First-principles data

Compound; Symmetry; System; Method; ρ₀λ product (constant mean free path approximation) [×10⁻¹⁶ Ω m²]
ScRu3C; Pm-3m; cell and coordinates from the r²SCAN meta-GGA; DFT (PBEsol); 12.3
TaBe2; Fd-3m; r2SCAN structure; r2SCAN meta-GGA; 16.2